Formula; Case; Functional; Remark; 0 K thermochemical threshold energy [eV]
gas-phase dissociative electron attachment e⁻ + Pt(CO)3(PMe3) → Pt(CO)3⁻ + PMe3; -; ωB97M-V//ωB97X-D3(BJ); not checked against measurements; 0.08
the gas-phase dissociative electron attachment e⁻ + ZrCl4(C2H4) → ZrCl3(C2H4) + Cl⁻; -; CCSD(T)//ωB97X-D3(BJ); not checked against measurements; 0.55
gas-phase ion-pair formation e⁻ + AsH(NMe2) → AsH⁻ + NMe2⁺ (rearranged) + e⁻; -; ωB97M-V//ωB97X-D3(BJ); not checked against measurements; 7.05
gas-phase dissociative electron attachment e⁻ + SnMe3(NMe2) → SnMe3 + NMe2⁻; -; CCSD(T)//ωB97X-D3(BJ); not checked against measurements; 2.32
gas-phase dissociative electron attachment e⁻ + SnCl2(SMe2) → SnCl2⁻ + Me2S; -; CCSD(T)//ωB97X-D3(BJ); not checked against measurements; -0.75
gas-phase electron-impact dissociative ionization Co(CO)3(NO) + e⁻ → NO⁺ + Co(CO)3 + 2e⁻; -; CCSD(T)//ωB97X-D3(BJ); "not checked against measurements; some of this molecule's thresholds have a large triples correction; spin-contaminated"; 11.47
the gas-phase dissociative electron attachment e⁻ + Te(tBu)Cl → Te(tBu)⁻ + Cl; -; PBE0-D3(BJ)//ωB97X-D3(BJ); not checked against measurements; 1.03
the gas-phase dissociative ionization e⁻ + GaMe2(iBu) → GaMe2⁺ + iBu + 2 e⁻; -; CCSD(T)//ωB97X-D3(BJ); not checked against measurements; 9.13
the gas-phase dissociative electron attachment e⁻ + ScCl2(NEt2) → ScCl(NEt2)⁻ (rearranged) + Cl; -; PBE0-D3(BJ)//ωB97X-D3(BJ); not checked against measurements; 4.48
gas-phase dissociative electron attachment e⁻ + GeMe3(NSi2H6) → GeMe2(NSi2H6) + CH3⁻; -; CCSD(T)//ωB97X-D3(BJ); not checked against measurements; 3.40
gas-phase ion-pair formation e⁻ + WCl5(OSiMe3) → WCl5⁻ + OSiMe3⁺ (rearranged) + e⁻; -; r2SCAN-D4//ωB97X-D3(BJ); not checked against measurements; 6.70
gas-phase ion-pair formation e⁻ + As(NEt2)2(OH) → As(NEt2)2⁺ + OH⁻ + e⁻; -; PBE0-D3(BJ)//ωB97X-D3(BJ); not checked against measurements; 7.55
gas-phase dissociative electron attachment e⁻ + Te(OH)(OtBu) → Te(OtBu)⁻ + OH; -; r2SCAN-D4//ωB97X-D3(BJ); not checked against measurements; 1.01
gas-phase dissociative ionization e⁻ + AsMe2(OtBu) → AsMe2 + OtBu⁺ (rearranged) + 2 e⁻; -; r2SCAN-D4//ωB97X-D3(BJ); not checked against measurements; 8.84
the gas-phase dissociative electron attachment e⁻ + TaF4(NiPr2) → TaF3(NiPr2) + F⁻; -; ωB97M-V//ωB97X-D3(BJ); not checked against measurements; 2.67
gas-phase dissociative ionization e⁻ + Co(CO)(NO)(py) → Co(CO)(NO) + pyridine⁺ + 2 e⁻; py: pyridine; B2GP-PLYP-D3(BJ)//ωB97X-D3(BJ); not checked against measurements; 9.94
the gas-phase dissociative ionization e⁻ + CuCl(py) → Cu(py)⁺ + Cl + 2 e⁻; py: pyridine; CCSD(T)//ωB97X-D3(BJ); not checked against measurements; 10.50
dissociative ionization of gaseous TaCl4(NiPr2) into TaCl3(NiPr2) + Cl⁺ + 2 e⁻ by electron impact; -; B2GP-PLYP-D3(BJ)//ωB97X-D3(BJ); not checked against measurements; 16.67
gas-phase ion-pair formation e⁻ + SeMe(OtBu) → Se(OtBu)⁻ + CH3⁺ + e⁻; -; B2GP-PLYP-D3(BJ)//ωB97X-D3(BJ); not checked against measurements; 10.47
gas-phase dissociative ionization e⁻ + Mg(EtCp)F → MgF + EtCp⁺ + 2 e⁻; -; CCSD(T)//ωB97X-D3(BJ); "not checked against measurements; a ground state's spin is unsure"; 11.54
the gas-phase dissociative ionization e⁻ + LaCl2(OSiMe3) → LaCl2 + OSiMe3⁺ (rearranged) + 2 e⁻; -; ωB97M-V//ωB97X-D3(BJ); not checked against measurements; 11.77
the gas-phase ion-pair formation e⁻ + BCl2(hmds) → BCl(hmds)⁺ + Cl⁻ + e⁻; hmds: bis(trimethylsilyl)amido; r2SCAN-D4//ωB97X-D3(BJ); not checked against measurements; 6.68
gas-phase dissociative ionization e⁻ + Fe(CO)3(py) → Fe(CO)2(py) + CO⁺ + 2 e⁻; py: pyridine; PBE0-D3(BJ)//ωB97X-D3(BJ); not checked against measurements; 15.48
gas-phase ion-pair formation e⁻ + Hf(OMe)3(OSiMe3) → Hf(OMe)3⁺ + OSiMe3⁻ + e⁻; -; PBE0-D3(BJ)//ωB97X-D3(BJ); not checked against measurements; 9.01
gas-phase ion-pair formation e⁻ + GeCl(NMe2)2 → GeCl(NMe2)⁻ + NMe2⁺ (rearranged) + e⁻; -; B2GP-PLYP-D3(BJ)//ωB97X-D3(BJ); not checked against measurements; 6.19
gas-phase formation of a rearranged O2CH⁺ ion via e⁻ + Pt(O2CH)2 → Pt(O2CH) + O2CH⁺ + 2e⁻; -; CCSD(T)//ωB97X-D3(BJ); not checked against measurements; 12.35
gas-phase dissociative ionization Mg(OH)(acac) + e⁻ → Mg(OH)⁺ + acac + 2 e⁻; acac: acetylacetonato; CCSD(T)//ωB97X-D3(BJ); not checked against measurements; 12.61
the gas-phase dissociative ionization e⁻ + Ru(CO)3(PH3) → Ru(CO)2(PH3)⁺ + CO + 2 e⁻; -; CCSD(T)//ωB97X-D3(BJ); "not checked against measurements; some of this molecule's thresholds have a large triples correction"; 8.69
gas-phase dissociative ionization e⁻ + Pt(CO)2(CNMe) → Pt(CO)(CNMe)⁺ + CO + 2 e⁻; CNMe: methyl isocyanide; CCSD(T)//ωB97X-D3(BJ); not checked against measurements; 8.71
gas-phase dissociative electron attachment e⁻ + Mo(CO)5(SMe2) → Mo(CO)5⁻ + Me2S; -; B2GP-PLYP-D3(BJ)//ωB97X-D3(BJ); not checked against measurements; -0.37
gas-phase dissociative ionization e⁻ + BCl(NMe2)2 → BCl(NMe2) + NMe2⁺ (rearranged) + 2 e⁻; -; CCSD(T)//ωB97X-D3(BJ); not checked against measurements; 10.52
gas-phase dissociative electron attachment e⁻ + SbH2(OSiMe3) → SbH(OSiMe3)⁻ + H; -; r2SCAN-D4//ωB97X-D3(BJ); not checked against measurements; 1.36